According to PBEsol, phosphorus interfacial diffusion at the coincidence-lattice interface of Mo(110) against Ti-terminated TiN(111) (matched at 14:13 surface cells, rotated by 0.8°, TiN strained by 0.2% and -2.7%) (remark: the same calculation in r2SCAN missed its lab check; an idealized interface) has a relative energy of substitutional P, referenced to the most stable P state there of 0.00 eV, a substitutional phosphorus–molybdenum vacancy pair energy relative to the most stable phosphorus state there of 2.41 eV and an energy of the P interstitial/interstitialcy relative to the lowest-energy P configuration there of 0.94 eV.